At the MACE-MPA-0 (machine-learned potential) level, InScLa2O6 in P21/c, no. 14 shows a Hill-averaged shear modulus GH of 67.17 GPa and a Young's modulus (Voigt–Reuss–Hill average) of 175.3 GPa.

According to vdW-DF-cx, a sheet of WMoS3Se in Cm (1 layer) (remark: doubtful) has a hole eff. mass (directional harmonic avg.) of 0.535 m_0.

At the r2SCAN+rVV10 level, Ge substituting for P (site 2 of 2) in Lu4P2S3 in P-6m2 (1 in 6) (remark: doubtful) shows a total spin moment ms of the cell of 0.407 μB and a maximum local spin moment of 0.099 μB.

At the DFT (PBE) level, a sheet of WMoS4 in C2/m (2 layers) shows an ionization potential (IP) of 5.4 eV.

At the DFT (PBEsol) level, a (100) surface slab of MnLaAs (thickness ≈ 8 Å, indices referred to the ordered cell, Y substituted for the outermost La) shows a work function φ of 3.3 eV.

According to SevenNet-l3i5 (machine-learned potential), a substitutional Sb impurity at the Se site (next to 3 W) in WTaSe4 in P-6m2, no. 187 (doped at 1 in 16, biaxially strained by +0.5% in the (0001) plane) (remark: doubtful: it includes the strain energy of another functional's geometry) has an energy of substitution of 1.5 eV.

According to DFT (PBE), L12 Pd3Ni (remark: doubtful: it includes the strain energy of another functional's geometry) has an enthalpy of mixing ΔH_mix with respect to pure Fm-3m nickel and Fm-3m palladium of 28.36 meV per atom.

According to MACE-MPA-0 (machine-learned potential), ordered Si2.5Ge0.5N4 in I-4, no. 82 has an enthalpy of mixing ΔH_mix from the I-43d end members Ge3N4 and Si3N4 of 11.38 meV per atom.

At the rev-vdW-DF2 level, a 2D sheet of ZrPbBr6 in P312, no. 149 (N = 3 layers) shows a CBM depth below vacuum of 4.4 eV.

At the DFT (PBE) level, the ordered Hf0.5Zr0.5O2 (110) surface in I41/a, no. 88 (5.4 Å thin film) shows an ionization potential (IP) of 5.3 eV.

According to MACE-MPA-0 (machine-learned potential), NbTaAlYO8 in P2, no. 3 has a frequency of the highest optical mode at Γ in the computed cell of 782.9 cm-1.

At the DFT (PBE) level, the LiC (100) surface in Immm, no. 71 (5.4 Å thin film) shows a CBM depth below vacuum of 2.6 eV.

According to DFT-LDA, GaInO3 in R32, no. 155 has a D_calc of 7.080 g/cm3, a ⟨dNN⟩ of 2.012 Å, a lattice parameter a of 5.239 Å, a c lattice constant of 13.77 Å and an average distance d_avg from Ga to the 6 nearest atoms of 2.008 Å.

At the r2SCAN meta-GGA level, the (100) surface of In2BAs3 in Imm2 (5.9 Å film) shows a computed band gap of 0.6 eV.

At the DFT (PBEsol) level, a neutral Cu interstitial in SnAlCuO4 in Imma, no. 74 (pure-element reservoirs, 28-atom supercell) (remark: doubtful: it includes the strain energy of another functional's geometry) shows a defect formation enthalpy ΔHf of 1.7 eV.

At the HSE06 hybrid DFT level, a neutral P-on-Ti antisite in a sheet of TiPBr (36-atom cell) (remark: doubtful) shows an ionization potential (IP) of 4.9 eV.